{"formula": "Hg4MgTe5(312) surface", "sg": "I-4", "xc": "r2SCAN meta-GGA", "E_surf [J m⁻²]": 0.19}
{"formula": "NiAsO3(10-1) surface", "sg": "P1", "xc": "r2SCAN+U", "remark": "may be polar", "E_surf [J m⁻²]": 0.88}
{"formula": "Cu17Y2(01-12) surface", "sg": "R-3m", "xc": "r2SCAN meta-GGA", "E_surf [J m⁻²]": 1.60}
{"formula": "LaNi4Cu", "sg": "P-6m2", "case": "(21-31) surface", "xc": "r2SCAN meta-GGA", "E_surf [J m⁻²]": 1.80}
{"formula": "InZnAgTe3(010) surface", "sg": "C2221", "xc": "r2SCAN meta-GGA", "E_surf [J m⁻²]": 0.33}
{"formula": "Pb2TeS(10-14) surface", "sg": "R-3m", "xc": "r2SCAN+rVV10", "E_surf [J m⁻²]": 0.36}
{"formula": "Pt3La4Te(010) surface", "sg": "Cmcm", "xc": "r2SCAN meta-GGA", "E_surf [J m⁻²]": 0.25}
{"formula": "V3Si", "sg": "P42/n", "case": "(110) surface", "xc": "r2SCAN meta-GGA", "E_surf [J m⁻²]": 2.25}